DFT results

Compound & Symmetry & Theory & Result \\
\hline
MnHC$_2$O$_3$ & P2$_1$/c, #14 & r²SCAN & b-axis hole effective mass 2.6 m₀; effective mass of holes at an angle of 17° to [101] 3.0 m₀; hole mass 28° off the a-axis 23 m₀ \\
Na$_2$CoC$_2$O$_6$ & P$\bar{1}$, #2 & r²SCAN+U & effective hole mass along a direction 8 degrees from the crystallographic b axis 2.7 m₀; hole eff. mass (20° from bc-plane normal) 3.3 m₀; hole effective mass at 5° from the normal to the ab plane 10 m₀ \\
InMnLaTe$_3$ & Pnma, #62 & r²SCAN+rVV10 & b-axis hole effective mass 1.0 m₀; hole mass along the a-axis 2.3 m₀; effective hole mass along the crystallographic c axis 2.5 m₀ \\
BaSeO$_3$ & P2$_1$/m, #11 & r²SCAN & hole mass 23° off the a-axis 1.5 m₀; hole effective mass at 23° from the normal to the ab plane 2.0 m₀; b-axis hole effective mass 5.8 m₀ \\
La2MnSnSe5 & #36 & r²SCAN+rVV10 & hole mass along the a-axis 0.51 m₀; effective hole mass along the crystallographic c axis 1.0 m₀; b-axis hole effective mass 2.7 m₀ \\
Hg$_2$O$_4$N & P2$_1$/c, #14 & r²SCAN+rVV10 & effective mass of holes at an angle of 28° to [10$\bar{1}$] 0.61 m₀; effective mass of holes at an angle of 11° to [101] 1.6 m₀; b-axis hole effective mass 3.5 m₀ \\
rhombohedral RbNaSc$_2$Cl$_8$ & R$\bar{3}$ & r²SCAN+rVV10 & effective hole mass parallel to the ab plane 13 m₀; effective hole mass along the crystallographic c axis 3.4 m₀ \\
C9H10N4S2 & P-1 & r²SCAN+rVV10 & hole eff. mass (14° from bc-plane normal) 1.8 m₀; effective hole mass along a direction 2 degrees from the crystallographic b axis 7.5 m₀; out-of-plane hole effective mass (⊥ ab) 41 m₀ \\
C$_3$H$_{15}$Mo$_3$N$_3$S$_4$ & P$\bar{1}$, #2 & r²SCAN+rVV10 & effective hole mass along a direction 19 degrees from the crystallographic b axis 9.3 m₀; effective mass of holes at an angle of 4° to [111] 18 m₀; effective mass of holes at an angle of 13° to [1$\bar{1}$$\bar{1}$] 27 m₀ \\
RbKOHCl & P2$_1$/m, #11 & r²SCAN & b-axis hole effective mass 11 m₀ \\
NiAgRbF$_6$ & P312, #149 & r²SCAN+U & effective hole mass parallel to the ab plane 32 m₀ \\
Rb5CuSb2 & R-3m & r²SCAN+rVV10 & effective hole mass parallel to the ab plane 1.7 m₀; effective hole mass along the crystallographic c axis 2.6 m₀ \\
CrMn$_5$O$_{12}$ & C2/m, #12 & r²SCAN+U+rVV10 & b-axis hole effective mass 1.7 m₀; hole mass along the a-axis 1.7 m₀ \\
GaIn$_3$Na$_4$S$_8$ & R$\bar{3}$m, #166 & r²SCAN & effective hole mass parallel to the ab plane 0.62 m₀; effective hole mass along the crystallographic c axis 8.2 m₀ \\
NaCuCl3 & P-1 & r²SCAN+rVV10 & effective mass of holes in the [011] direction 2.3 m₀ \\
GeSbTe & Pnna, #52 & r²SCAN+rVV10 & effective hole mass along the crystallographic c axis 0.54 m₀; hole mass along the a-axis 0.74 m₀; b-axis hole effective mass 1.4 m₀ \\
MgNiVO(PO4)2 & Pnma & r²SCAN+U & b-axis hole effective mass 4.2 m₀ \\
CsIn3Cl8 & P-3m1 & r²SCAN+rVV10 & effective hole mass parallel to the ab plane 4.0 m₀; effective hole mass along the crystallographic c axis 24 m₀ \\
Ba2MnNpS6 & C2/m & r²SCAN & effective mass of holes at 3° to the c-axis 0.37 m₀; b-axis hole effective mass 0.42 m₀; hole eff. mass (3° from bc-plane normal) 0.88 m₀ \\
NaFrH$_2$ & P4/nmm, #129 & r²SCAN & effective hole mass parallel to the ab plane 1.0 m₀ \\
Ga$_3$CsS$_5$ & P2$_1$/c, #14 & r²SCAN+rVV10 & effective hole mass along the crystallographic c axis 1.7 m₀; b-axis hole effective mass 4.5 m₀ \\
TlTiSnCl6 & C2/c & r²SCAN+U+rVV10 & effective mass of holes at an angle of 11° to [101] 1.9 m₀; b-axis hole effective mass 2.2 m₀; effective mass of holes at an angle of 17° to [10$\bar{1}$] 4.3 m₀ \\
Na2SrBr4 & Imma & r²SCAN+rVV10 & hole mass along the a-axis 0.97 m₀; effective hole mass along the crystallographic c axis 9.7 m₀ \\
C$_9$H$_{16}$B$_{10}$O & P$\bar{1}$, #2 & r²SCAN+rVV10 & hole mass along the a-axis 2.3 m₀ \\
NaOs(PO4)2 & C2/m & r²SCAN & hole mass along the a-axis 1.9 m₀; b-axis hole effective mass 2.1 m₀ \\
thomsenolite (NaCaAlF$_6$·H$_2$O) & - & r²SCAN & b-axis hole effective mass 15 m₀; hole effective mass at 12° from the normal to the ab plane 17 m₀ \\
Bi2Sn3Te6 & R-3m & r²SCAN+rVV10 & effective hole mass parallel to the ab plane 0.23 m₀; effective hole mass along the crystallographic c axis 1.2 m₀ \\
AmNa$_3$F$_8$ & I4/mmm, #139 & r²SCAN & effective hole mass parallel to the ab plane 3.3 m₀ \\
Ga$_3$Rb$_2$ & I4/mmm, #139 & r²SCAN & effective hole mass parallel to the ab plane 0.61 m₀; effective hole mass along the crystallographic c axis 4.6 m₀ \\
Rb6AgCl5 & C2/m & r²SCAN+rVV10 & effective mass of holes at an angle of 15° to [10$\bar{1}$] 8.5 m₀; b-axis hole effective mass 9.3 m₀; effective mass of holes at an angle of 15° to [101] 11 m₀ \\
PuCe$_2$Na$_3$Te$_6$ & C2/m, #12 & r²SCAN+rVV10 & b-axis hole effective mass 28 m₀ \\
RbNbAs$_2$O$_8$ & C2/m, #12 & r²SCAN & effective mass of holes at an angle of 19° to [10$\bar{1}$] 3.0 m₀; b-axis hole effective mass 5.0 m₀; effective mass of holes at an angle of 18° to [101] 13 m₀ \\